Simulation summary

- SrScSb (space group P4/nmm), Mg substituting for Sc, 1 in 8: DFT-PBEsol cell parameter a 4.535 Å, unit-cell parameter c 8.495 Å, average nearest-neighbor distance at the 8-coordinate dopant site 3.106 Å, change in average atomic volume -0.019 %
- Zr3As2, (001) film, about 10 Å thick, with Ta for the outermost Zr: DFT-HSE06 vacuum work function 4.14 eV
- Mg4IrCu (space group I422), silver incorporated on the magnesium sublattice (AgMg), 1 out of 32: BLYP (remark: doubtful: it includes the strain energy of another functional's geometry) ΔE_sub 0.56 eV
- RuNi (space group P3m1), (11-20) face, 3.9 Å thick layer: DFT-r2SCAN density of states N(E) averaged over approximately EF ± 0.2 eV 1.014 states/eV per atom, spin polarization near the Fermi level -20.93 %, largest atomic spin magnetic moment 1.317 μ_B
- Na2CdBr4 (space group Cmmm): DFT (LDA) mean atomic volume 26.9 Å³/atom
- Ga2BN2P (space group Imm2), (100) surface, 8.0 Å film: DFT-r2SCAN γ_surf 1.26 J/m²
- ordered W0.5Mo0.5Al (space group P4mm), (110) face, 11.4 Å thick layer: mBEEF density of states N(E) averaged over approximately EF ± 0.2 eV 0.422 states/eV per atom
- BaPtP2 (space group P2/m), neutral barium vacancy (VBa), 32-atom cell, chemical potentials of the pure elements: DFT-r2SCAN defect formation enthalpy ΔHf 3.46 eV
- ZnAl3, (110)-oriented film, thickness ≈ 8 Å, indexed as {100} in the underlying cubic cell: DFT-PBEsol density of states N(E) averaged over approximately EF ± 0.2 eV 0.446 states/eV per atom
- hP12-WB2 (space group P63/mmc), Ag substituting for W, 1 in 16: DFT-r2SCAN ΔE_sub 3.75 eV
- Ba5Sr4 (space group I4/mmm), neutral H interstitial, 27-atom cell: OFR2 density of states N(E) averaged over approximately EF ± 0.4 eV 1.459 states/eV per atom
- MgScSe2 (space group P-3m1), chlorine incorporated on the selenium sublattice (ClSe) (next to 3 Mg and 3 Sc), 1 out of 18: DFT-r2SCAN ΔE_sub 1.08 eV
- dipotassium ditungstate (space group P21/c), (010) face, 6.9 Å thick layer: BEEF-vdW computed band gap 2.56 eV
- HfTiIrAl8 (space group I4/mmm): PET-OMat-S (machine-learned potential) incompressibility 117 GPa
- dihafnium silicide (space group I4/mcm), (100) face, 6.5 Å thick layer: DFT (LDA) vacuum work function 2.68 eV
- ordered GeSe0.5Te0.5 (space group Pmc21), atomically thin sheet, 1-layer slab: DFT-HSE06 computed band gap 1.29 eV